Simulation summary

PBEsol on r²SCAN+rVV10 geometries gives a wurtzite Al0.67Sc0.33N(0001) film sandwiched between Ti-terminated TiN(111) electrodes under short-circuit conditions (8 cation planes thick, ordered alloy with zigzag chains of the rarer cation, rock-salt TiN strained to fit the film, abrupt single-domain model, polarized from bottom to top, with one added N atom in the bottom electrode, one per 55 Å², neutral cell) (remark: not checked against measurements; the electrode is strained by up to 5.6%; an electrode reconstructed; the added atom left the layer that it was put in) a formation energy of the inserted nitrogen atom relative to N2 at 0 K, uncorrected of 5.07 eV. RPBE on r²SCAN+rVV10 geometries predicts that a short-circuited metal-insulator-metal stack (metal: Pt(111), insulator: wurtzite Al0.67Sc0.33N(0001)) (8 cation planes thick, ordered alloy with zigzag chains of the rarer cation, fcc Pt strained to fit the film, abrupt single-domain model, polarized from bottom to top, with one added N atom in the layer of cation plane 7 from the bottom, one per 55 Å², neutral cell) (remark: not checked against measurements) has a formation energy of the inserted nitrogen atom relative to N2 at 0 K, uncorrected of 3.34 eV.